Computed values

Within r2SCAN, Y₄RuIr₃ [P4/mmm] is found to have an yttrium 4d occupation number per atom of 2.1, an Y 4d-band center vs. EF (occupied states) of -2.48 eV, a ruthenium 4d occupation number per atom of 7.5, a Ru 4d-band center vs. EF (occupied states) of -1.41 eV, an iridium 5d occupation number per atom of 8.1 and an Ir 5d-band center vs. EF (occupied states) of -2.46 eV.